Relaxed structures from a DFT study of these cases:
- a Si vacancy with added 3 H near the interface of Si2N2O on Si(001)
- a Si vacancy near the interface of Si2N2O on Si(001)

They can include metastable forms and reference structures, such as a clean host or a free molecule. Learned potentials proposed many of the starting structures, and made any amorphous part.

A periodic cell (H11N50O25Si160, charge +2, net moment 1 μB), relaxed in r2SCAN:
246
Lattice="11.5491 0 0 0 11.5491 0 -0.0578 0.2343 28.0609" pbc="T T T"
O 7.345 7.474 0.111
N 11.37 0.228 0.179
N 3.55 3.262 0.347
Si 9.53 3.939 0.739
Si 6.57 11.476 0.693
Si 1.434 0.277 0.894
Si 5.133 3.68 0.934
Si 5.877 7.613 0.868
Si 1.379 7.697 0.898
Si 9.746 0.096 1.008
Si 10.499 7.795 0.989
Si 2.134 3.969 1.147
Si 1.936 9.751 2.016
Si 5.863 1.798 2.111
Si 9.646 5.877 2.097
Si 5.981 9.628 2.093
Si 5.602 5.694 2.195
Si 9.58 2.069 2.25
Si 9.791 9.662 2.251
Si 1.725 2.035 2.411
Si 1.958 5.933 2.364
Si 7.665 5.803 3.445
Si 3.928 9.741 3.369
Si 3.858 1.901 3.488
Si 7.675 1.981 3.588
Si 11.51 5.75 3.592
Si 7.814 9.603 3.556
Si 0.137 9.722 3.599
Si 11.412 2.023 3.738
Si 3.855 5.911 3.698
Si 3.876 3.865 4.868
Si 7.708 3.928 4.891
Si 0.035 7.745 4.896
Si 7.713 7.693 4.902
Si 3.905 7.885 4.904
Si 3.871 11.574 4.879
Si 7.739 11.566 4.898
Si 0.009 0.05 4.997
Si 11.521 3.928 5.041
Si 5.785 3.926 6.247
Si 5.802 11.592 6.249
Si 1.969 0.054 6.284
Si 1.972 3.884 6.261
Si 9.584 3.923 6.319
Si 9.651 7.734 6.258
Si 1.968 7.774 6.255
Si 5.804 7.788 6.289
Si 9.623 11.574 6.315
Si 1.969 1.984 7.629
Si 5.811 1.996 7.598
Si 9.624 1.981 7.638
Si 1.99 5.821 7.592
Si 5.779 5.833 7.631
Si 1.944 9.679 7.641
Si 9.635 5.838 7.654
Si 9.617 9.649 7.652
Si 5.804 9.704 7.656
Si 0.058 5.808 8.944
Si 0.03 1.992 8.964
Si 3.891 2.012 8.971
Si 7.713 1.998 8.998
Si 3.862 5.816 9.005
Si 7.713 5.846 8.996
Si 0.018 9.652 8.986
Si 3.87 9.69 9.011
Si 7.713 9.685 9.028
Si 3.889 0.115 10.334
Si 0.027 3.903 10.344
Si 0.042 7.704 10.314
Si 3.865 7.74 10.343
Si -0.004 11.618 10.296
Si 7.717 0.086 10.354
Si 3.878 3.893 10.389
Si 7.739 3.923 10.364
Si 7.695 7.749 10.365
Si 9.667 7.707 11.65
Si 1.938 0.096 11.658
Si 5.822 3.923 11.728
Si 9.68 3.903 11.744
Si 1.945 7.747 11.697
Si 5.766 7.711 11.715
Si 5.799 11.643 11.712
Si 9.663 11.622 11.69
Si 1.937 3.934 11.777
Si 9.687 9.648 12.941
Si 1.589 1.974 13.009
Si 1.912 9.728 12.965
Si 5.739 9.675 12.972
Si 5.909 2.02 13.084
Si 9.718 1.965 13.106
Si 5.798 5.805 13.135
Si 9.634 5.837 13.09
Si 1.95 5.87 13.138
H 4.675 2.094 13.925
Si 7.723 9.545 14.167
Si 3.8 9.73 14.307
Si 0.029 9.808 14.326
Si 7.822 1.943 14.52
Si 7.731 5.745 14.495
Si 3.88 5.872 14.516
Si 0.003 5.965 14.459
Si -0.012 1.982 14.738
H 3.827 1.191 15.481
Si 7.716 11.369 15.554
Si 7.666 7.757 15.685
Si 3.79 7.874 15.72
Si 0.016 7.985 15.731
Si 11.455 4.093 15.82
H 3.024 3.109 15.917
Si 7.87 3.856 15.952
Si 3.82 11.344 15.981
Si 11.466 11.469 16.013
Si 3.815 4.315 16.288
Si 9.57 8.215 16.941
Si 5.918 10.718 16.866
Si 5.735 8.262 16.959
Si 5.894 3.647 17.235
Si 1.884 7.923 17.16
Si 9.353 11.123 17.201
Si 1.882 11.145 17.331
Si 9.783 4.381 17.424
O 9.203 1.024 18.008
N 1.896 9.5 18.062
N 9.087 9.585 18.078
N 1.694 6.436 18.153
N 5.946 2.208 18.34
Si 2.79 5.062 18.281
H 10.126 3.323 18.402
O 5.477 7.405 18.351
Si 9.757 6.584 18.516
N 6.227 4.722 18.622
Si 6.114 0.487 18.723
N 2.084 0.732 18.662
O 2.113 3.585 18.718
N 8.244 7.138 19.145
Si 5.487 6.104 19.321
Si 8.773 1.502 19.491
Si 8.286 8.842 19.505
N 4.839 11.073 19.518
Si 1.947 2.226 19.605
Si 6.498 3.319 19.555
N 3.864 5.594 19.599
N 10.962 7.089 19.716
Si 3.322 0.184 19.797
Si 1.049 6.651 19.771
Si 1.592 9.474 19.754
N 7.441 0.491 19.888
N 8.119 3.045 19.98
H 7.926 6.662 19.985
O 6.811 9.363 19.974
O 0.015 9.723 20.065
O 10.059 1.229 20.443
N 2.003 7.965 20.434
N 3.389 1.72 20.481
N 1.365 5.336 20.746
Si 5.477 9.965 20.722
N 2.503 10.563 20.714
O 6.136 6.441 20.817
Si 10.801 8.463 20.774
N 0.792 2.554 20.931
O 5.628 3.284 20.933
N 9.186 8.835 20.98
Si 3.068 5.47 21.097
N 4.682 8.593 21.446
Si 4.212 2.746 21.495
Si 7.425 0.358 21.597
Si 10.814 2.126 21.57
Si 8.365 3.3 21.687
O 9.98 3.534 21.763
N 3.092 3.929 21.782
Si 1.341 3.966 21.769
Si 3.033 8.124 21.835
N 5.915 11.178 21.934
Si 5.852 7.44 22.108
H 7.65 4.477 22.156
O 11.479 8.245 22.234
N 3.115 6.533 22.431
Si 2.329 10.715 22.384
N 8.605 11 22.392
N 7.94 1.803 22.505
Si 8.623 9.309 22.517
N 7.117 8.466 22.756
O 0.993 11.449 22.844
O 3.501 11.599 23.021
N 4.873 2.104 23.091
N 2.51 9.187 23.059
Si 5.054 0.269 23.206
N 10.681 1.47 23.199
H 5.791 2.546 23.232
Si 9.07 0.76 23.422
N 0.775 4.304 23.368
N 5.382 6.367 23.465
H 6.792 8.654 23.706
Si 11.049 8.096 23.788
Si 0.732 1.129 23.879
N 2.083 2.214 23.932
Si 3.771 5.97 23.946
O 7.93 6.084 23.876
N 9.683 9.151 23.945
N 10.49 6.518 23.952
Si 3.699 2.607 24.341
Si 11.256 5.093 24.339
N 3.453 4.324 24.446
Si 6.515 5.982 24.629
Si 1.796 3.826 24.743
Si 2.125 9.331 24.719
H 6.528 11.034 24.736
N 5.626 11.505 24.742
Si 9.18 5.96 24.846
N 0.808 8.177 24.912
H 1.634 10.654 24.943
N 9.845 4.364 25.01
N 8.503 11.608 24.951
O 6.549 4.483 25.243
N 3.212 6.83 25.334
Si 9.195 10.066 25.318
O 0.547 0.737 25.439
N 0.821 5.357 25.718
Si 1.527 6.914 25.834
O 6.424 7.146 25.77
O 3.343 9.334 25.844
N 4.123 1.992 25.901
Si 5.482 0.996 26.093
O 8.056 9.227 26.138
N 6.891 2.004 26.204
O 8.902 6.711 26.256
O 10.413 10.517 26.298
Si 8.287 1.028 26.432
N 9.82 1.773 26.362
N 1.658 3.158 26.37
Si 9.772 3.47 26.458
Si 10.997 0.498 26.566
Si 6.9 3.673 26.632
Si 7.683 7.731 26.618
Si 3.53 7.93 26.653
Si 2.966 2.361 27.153
Si 0.847 4.361 27.277
N 8.394 3.93 27.388
N 1.984 7.527 27.385
O 5.495 11.659 27.453
O 5.791 4.28 27.592
H 10.039 8.168 27.637
N 10.808 4.057 27.681
O 4.694 7.985 27.736
O 2.468 0.931 27.783
N 8.174 0.298 28.035

A periodic cell (H11N50O25Si160, net moment 1 μB), relaxed in r2SCAN:
246
Lattice="11.5491 0 0 0 11.5491 0 -0.0578 0.2343 28.0609" pbc="T T T"
O 7.34 7.475 0.111
N 11.37 0.224 0.177
N 3.549 3.263 0.342
Si 9.532 3.935 0.746
Si 6.564 11.477 0.693
Si 1.433 0.276 0.896
Si 5.13 3.679 0.938
Si 5.87 7.613 0.869
Si 1.377 7.695 0.898
Si 9.744 0.094 1.009
Si 10.497 7.793 0.993
Si 2.132 3.967 1.147
Si 1.932 9.751 2.019
Si 5.859 1.799 2.115
Si 9.644 5.873 2.102
Si 5.973 9.629 2.093
Si 5.595 5.694 2.197
Si 9.577 2.065 2.255
Si 9.788 9.661 2.254
Si 1.722 2.035 2.413
Si 1.954 5.931 2.366
Si 7.658 5.802 3.448
Si 3.921 9.742 3.377
Si 3.853 1.904 3.495
Si 7.671 1.982 3.593
Si 11.507 5.75 3.6
Si 7.807 9.606 3.557
Si 0.132 9.723 3.606
Si 11.41 2.023 3.744
Si 3.849 5.913 3.704
Si 3.869 3.868 4.879
Si 7.702 3.929 4.899
Si 0.027 7.747 4.905
Si 7.705 7.694 4.902
Si 3.897 7.886 4.914
Si 3.863 11.577 4.888
Si 7.733 11.567 4.904
Si 0.004 0.051 5.007
Si 11.515 3.928 5.051
Si 1.962 0.058 6.298
Si 1.965 3.885 6.275
Si 5.779 3.928 6.258
Si 9.577 3.925 6.33
Si 9.637 7.736 6.263
Si 1.959 7.776 6.268
Si 5.799 7.79 6.296
Si 5.795 11.595 6.257
Si 9.615 11.578 6.324
Si 1.96 1.987 7.649
Si 5.802 1.997 7.611
Si 1.979 5.823 7.608
Si 5.774 5.837 7.642
Si 9.621 1.983 7.653
Si 9.629 5.844 7.662
Si 9.608 9.648 7.658
Si 1.933 9.682 7.656
Si 5.795 9.706 7.664
Si 0.019 1.997 8.986
Si 3.885 2.015 8.991
Si 7.705 2 9.009
Si 0.043 5.804 8.961
Si 3.857 5.816 9.016
Si 7.707 5.845 9.009
Si 0.002 9.666 8.998
Si 3.863 9.697 9.024
Si 7.702 9.691 9.038
Si 0.034 7.711 10.318
Si 0.006 11.62 10.322
Si 3.869 0.115 10.356
Si 7.722 0.088 10.371
Si 0.038 3.91 10.373
Si 3.859 3.901 10.41
Si 7.743 3.921 10.383
Si 3.854 7.742 10.353
Si 7.692 7.753 10.375
Si 1.923 0.149 11.686
Si 5.793 0.103 11.717
Si 9.662 0.097 11.71
Si 5.814 3.923 11.731
Si 1.933 7.748 11.709
Si 5.759 7.708 11.724
Si 9.663 7.704 11.662
Si 1.927 3.908 11.801
Si 9.677 3.894 11.766
Si 9.695 9.656 12.941
Si 1.909 9.748 12.95
Si 5.737 9.679 12.975
Si 1.78 1.985 13.148
Si 5.908 2.025 13.102
Si 5.785 5.8 13.149
Si 9.651 5.838 13.102
Si 1.906 5.864 13.138
Si 9.742 1.967 13.162
H 4.664 2.091 13.923
Si 7.727 9.55 14.167
Si 3.792 9.715 14.305
Si 0.037 9.819 14.335
Si 7.822 1.964 14.512
Si 7.734 5.737 14.49
Si 3.845 5.846 14.509
Si -0.017 5.876 14.508
Si -0.003 2.092 14.729
H 3.843 1.165 15.463
Si 7.723 11.383 15.546
Si 7.678 7.754 15.677
Si 3.791 7.853 15.715
Si 0.021 7.962 15.693
H 3.195 2.987 15.921
Si 7.928 3.868 15.968
Si 0.312 4.116 16.011
Si 3.828 11.328 15.981
Si 11.477 11.531 15.976
Si 3.819 4.28 16.278
Si 9.591 8.222 16.925
Si 5.742 8.255 16.946
Si 5.93 10.71 16.855
Si 1.874 7.921 17.143
Si 5.933 3.674 17.202
Si 9.379 11.132 17.178
Si 9.913 4.385 17.324
Si 1.869 11.148 17.312
O 9.213 1.027 18.006
N 1.89 9.501 18.057
N 9.1 9.594 18.07
Si 2.77 5.042 18.236
N 1.708 6.448 18.159
N 5.96 2.212 18.33
H 10.079 3.376 18.405
O 5.481 7.411 18.353
Si 9.766 6.566 18.473
N 6.237 4.73 18.624
Si 6.125 0.492 18.701
N 2.087 0.726 18.666
O 2.138 3.582 18.777
N 8.258 7.137 19.128
Si 5.477 6.1 19.308
Si 8.777 1.512 19.477
Si 6.498 3.323 19.54
Si 8.297 8.839 19.48
N 4.849 11.076 19.512
Si 1.948 2.212 19.612
N 3.856 5.59 19.583
N 10.968 7.098 19.699
Si 1.596 9.473 19.743
Si 3.329 0.178 19.787
Si 1.051 6.653 19.757
N 7.447 0.493 19.882
N 8.114 3.043 19.989
H 7.934 6.654 19.96
O 6.823 9.358 19.979
O 0.026 9.735 20.084
N 2.003 7.968 20.435
O 10.051 1.233 20.452
N 3.38 1.7 20.504
Si 5.484 9.966 20.706
N 2.517 10.554 20.713
N 1.356 5.346 20.756
O 6.127 6.438 20.813
Si 10.806 8.458 20.757
N 0.79 2.55 20.945
O 5.626 3.281 20.925
N 9.192 8.834 20.97
Si 3.066 5.469 21.076
N 4.686 8.599 21.446
Si 4.21 2.748 21.482
Si 7.427 0.358 21.583
Si 10.809 2.13 21.571
Si 8.358 3.296 21.684
O 9.973 3.534 21.782
N 3.091 3.932 21.781
Si 1.34 3.972 21.761
Si 3.036 8.123 21.823
N 5.919 11.176 21.929
Si 5.853 7.44 22.094
H 7.641 4.467 22.168
O 11.473 8.232 22.228
N 3.122 6.532 22.42
Si 2.338 10.712 22.376
N 8.601 10.996 22.391
N 7.936 1.799 22.511
Si 8.625 9.305 22.5
N 7.123 8.458 22.752
O 1.002 11.447 22.842
O 3.505 11.585 23.043
N 4.872 2.104 23.085
N 2.509 9.182 23.055
Si 5.059 0.269 23.198
N 10.68 1.464 23.202
H 5.792 2.544 23.221
Si 9.067 0.757 23.415
N 0.777 4.303 23.371
N 5.384 6.369 23.464
H 6.795 8.653 23.699
Si 11.048 8.091 23.778
Si 0.732 1.125 23.874
N 2.084 2.209 23.935
Si 3.77 5.969 23.933
O 7.932 6.081 23.881
N 9.683 9.148 23.939
N 10.49 6.513 23.958
Si 3.701 2.605 24.332
Si 11.257 5.089 24.341
N 3.454 4.323 24.447
Si 6.513 5.983 24.626
Si 1.799 3.82 24.738
Si 2.123 9.326 24.709
H 6.562 11.078 24.717
N 5.639 11.51 24.735
Si 9.181 5.955 24.851
N 0.806 8.172 24.908
H 1.624 10.644 24.944
N 9.846 4.361 25.016
N 8.502 11.604 24.952
O 6.549 4.484 25.247
N 3.21 6.827 25.329
Si 9.197 10.061 25.311
O 0.547 0.735 25.436
N 0.816 5.358 25.724
Si 1.525 6.912 25.831
O 6.424 7.144 25.772
O 3.341 9.332 25.838
N 4.123 1.991 25.897
Si 5.483 0.996 26.086
O 8.061 9.222 26.138
N 6.893 2.003 26.203
O 8.901 6.704 26.262
O 10.414 10.514 26.293
Si 8.287 1.024 26.432
N 9.819 1.77 26.363
N 1.656 3.157 26.368
Si 9.773 3.466 26.462
Si 10.997 0.494 26.563
Si 6.902 3.671 26.634
Si 7.683 7.728 26.62
Si 3.527 7.928 26.647
Si 2.966 2.361 27.149
Si 0.847 4.36 27.277
N 8.395 3.926 27.391
N 1.983 7.527 27.382
O 5.494 11.662 27.448
O 5.793 4.277 27.595
H 10.037 8.166 27.641
N 10.809 4.051 27.684
O 4.693 7.985 27.729
O 2.466 0.931 27.782
N 8.171 0.296 28.034

A periodic cell (H11N50O25Si160, charge +1, net moment 2 μB), relaxed in r2SCAN:
246
Lattice="11.5491 0 0 0 11.5491 0 -0.0578 0.2343 28.0609" pbc="T T T"
O 7.343 7.476 0.113
N 11.37 0.226 0.179
N 3.55 3.262 0.345
Si 9.531 3.937 0.743
Si 6.567 11.477 0.695
Si 1.433 0.276 0.897
Si 5.132 3.679 0.937
Si 5.874 7.614 0.87
Si 1.377 7.696 0.9
Si 9.745 0.095 1.01
Si 10.497 7.794 0.991
Si 2.133 3.967 1.149
Si 1.934 9.751 2.019
Si 5.861 1.799 2.115
Si 9.645 5.874 2.099
Si 5.976 9.629 2.095
Si 5.598 5.694 2.195
Si 9.578 2.066 2.253
Si 9.789 9.661 2.253
Si 1.724 2.034 2.414
Si 1.956 5.932 2.366
Si 7.661 5.802 3.446
Si 3.924 9.741 3.374
Si 3.855 1.902 3.493
Si 7.673 1.982 3.592
Si 11.507 5.749 3.596
Si 7.81 9.604 3.558
Si 0.134 9.722 3.603
Si 11.41 2.022 3.742
Si 3.851 5.911 3.701
Si 3.871 3.866 4.875
Si 7.705 3.928 4.896
Si 0.029 7.745 4.901
Si 7.708 7.692 4.9
Si 3.899 7.884 4.91
Si 3.866 11.575 4.885
Si 7.736 11.566 4.902
Si 0.007 0.05 5.003
Si 11.518 3.927 5.047
Si 1.965 0.056 6.293
Si 1.967 3.883 6.27
Si 5.782 3.926 6.252
Si 9.58 3.923 6.326
Si 9.642 7.734 6.26
Si 1.961 7.773 6.263
Si 5.801 7.787 6.291
Si 5.798 11.592 6.253
Si 9.619 11.576 6.321
Si 1.963 1.985 7.642
Si 5.804 1.995 7.605
Si 9.624 1.982 7.648
Si 1.981 5.82 7.602
Si 5.776 5.834 7.636
Si 1.937 9.679 7.649
Si 9.633 5.841 7.659
Si 9.614 9.646 7.654
Si 5.799 9.701 7.658
Si 0.022 1.994 8.979
Si 3.888 2.012 8.984
Si 7.708 1.997 9.001
Si 0.047 5.801 8.957
Si 3.86 5.814 9.009
Si 7.709 5.842 9.002
Si 0.008 9.662 8.994
Si 3.866 9.693 9.015
Si 7.707 9.686 9.03
Si 3.873 0.111 10.346
Si 0.041 7.707 10.316
Si 3.861 7.74 10.344
Si 0.009 11.618 10.315
Si 0.041 3.904 10.367
Si 3.866 3.899 10.401
Si 7.743 3.919 10.374
Si 7.695 7.749 10.368
Si 7.717 11.633 10.36
Si 1.929 0.138 11.676
Si 5.793 0.099 11.71
Si 5.818 3.919 11.726
Si 5.764 7.712 11.716
Si 9.667 7.704 11.654
Si 1.943 7.752 11.702
Si 9.658 11.628 11.692
Si 1.934 3.906 11.791
Si 9.678 3.886 11.754
Si 9.691 9.65 12.94
Si 1.916 9.747 12.951
Si 5.738 9.679 12.971
Si 1.808 1.98 13.134
Si 5.893 2.021 13.094
Si 9.701 1.951 13.137
Si 5.798 5.802 13.135
Si 9.642 5.83 13.088
Si 1.947 5.862 13.125
H 4.651 2.091 13.917
Si 7.725 9.547 14.165
Si 3.797 9.732 14.305
Si 0.038 9.813 14.325
Si 7.801 1.945 14.509
Si 7.735 5.744 14.491
Si 0.007 5.949 14.46
Si 3.873 5.868 14.51
Si -0.016 1.985 14.666
H 3.849 1.189 15.494
Si 7.717 11.373 15.552
Si 7.671 7.757 15.68
Si 3.796 7.871 15.716
Si 0.022 7.98 15.716
Si -0.027 4.073 15.824
H 3.064 3.088 15.948
Si 7.881 3.856 15.95
Si 3.831 11.341 15.985
Si 11.473 11.496 15.993
Si 3.832 4.313 16.288
Si 9.579 8.219 16.932
Si 5.926 10.711 16.866
Si 5.741 8.26 16.956
Si 5.912 3.659 17.23
Si 1.885 7.924 17.15
Si 9.367 11.129 17.187
Si 1.879 11.149 17.318
Si 9.811 4.381 17.394
O 9.21 1.026 18.009
N 1.897 9.501 18.059
N 9.096 9.589 18.074
N 1.704 6.437 18.152
N 5.954 2.211 18.341
Si 2.798 5.062 18.272
H 10.117 3.34 18.405
O 5.482 7.406 18.354
Si 9.762 6.581 18.498
N 6.238 4.726 18.63
Si 6.121 0.488 18.716
N 2.087 0.733 18.661
O 2.12 3.589 18.728
N 8.252 7.139 19.14
Si 5.493 6.105 19.321
Si 8.778 1.504 19.487
Si 8.293 8.844 19.494
N 4.844 11.077 19.52
Si 1.95 2.225 19.602
Si 6.503 3.319 19.555
N 3.869 5.594 19.6
N 10.967 7.091 19.708
Si 1.596 9.474 19.747
Si 3.325 0.185 19.791
Si 1.053 6.651 19.763
N 7.446 0.492 19.888
N 8.122 3.043 19.986
H 7.938 6.663 19.981
O 6.818 9.362 19.977
O 0.022 9.726 20.072
O 10.06 1.229 20.448
N 2.007 7.967 20.432
N 3.388 1.717 20.486
N 1.367 5.341 20.749
Si 5.483 9.967 20.717
N 2.508 10.562 20.712
O 6.14 6.442 20.821
Si 10.805 8.46 20.766
N 0.794 2.556 20.933
O 5.631 3.283 20.934
N 9.191 8.834 20.976
Si 3.071 5.471 21.093
N 4.686 8.597 21.448
Si 4.213 2.747 21.491
Si 7.429 0.359 21.594
Si 10.817 2.128 21.571
Si 8.367 3.298 21.688
O 9.982 3.534 21.771
N 3.094 3.931 21.783
Si 1.343 3.969 21.766
Si 3.036 8.125 21.83
N 5.92 11.178 21.935
Si 5.855 7.442 22.106
H 7.652 4.473 22.163
O 11.479 8.237 22.231
N 3.119 6.535 22.429
Si 2.333 10.715 22.379
N 8.608 10.999 22.391
N 7.942 1.802 22.51
Si 8.627 9.309 22.511
N 7.122 8.466 22.757
O 0.998 11.45 22.843
O 3.504 11.595 23.026
N 4.874 2.104 23.09
N 2.511 9.187 23.056
Si 5.058 0.27 23.204
N 10.684 1.469 23.201
H 5.792 2.546 23.229
Si 9.072 0.759 23.421
N 0.778 4.305 23.368
N 5.385 6.37 23.467
H 6.797 8.656 23.706
Si 11.051 8.093 23.784
Si 0.734 1.128 23.879
N 2.085 2.213 23.934
Si 3.773 5.971 23.943
O 7.931 6.083 23.879
N 9.687 9.15 23.942
N 10.491 6.516 23.954
Si 3.701 2.607 24.34
Si 11.257 5.091 24.34
N 3.455 4.325 24.447
Si 6.516 5.982 24.63
Si 1.799 3.826 24.743
Si 2.125 9.329 24.714
H 6.54 11.047 24.731
N 5.631 11.506 24.741
Si 9.181 5.957 24.849
N 0.809 8.174 24.909
H 1.629 10.65 24.941
N 9.847 4.363 25.012
N 8.504 11.606 24.951
O 6.55 4.482 25.244
N 3.212 6.83 25.334
Si 9.198 10.064 25.316
O 0.549 0.736 25.439
N 0.821 5.357 25.719
Si 1.527 6.913 25.834
O 6.426 7.143 25.774
O 3.342 9.334 25.841
N 4.123 1.991 25.9
Si 5.482 0.996 26.092
O 8.059 9.224 26.136
N 6.892 2.002 26.202
O 8.903 6.707 26.259
O 10.416 10.516 26.296
Si 8.288 1.026 26.433
N 9.821 1.771 26.361
N 1.658 3.158 26.369
Si 9.773 3.468 26.459
Si 10.998 0.496 26.566
Si 6.902 3.671 26.633
Si 7.684 7.729 26.621
Si 3.529 7.932 26.652
Si 2.966 2.36 27.153
Si 0.848 4.36 27.278
N 8.395 3.928 27.388
N 1.983 7.529 27.384
O 5.495 11.66 27.451
O 5.791 4.276 27.592
H 10.038 8.169 27.638
N 10.809 4.054 27.681
O 4.695 7.989 27.733
O 2.467 0.931 27.782
N 8.173 0.297 28.034
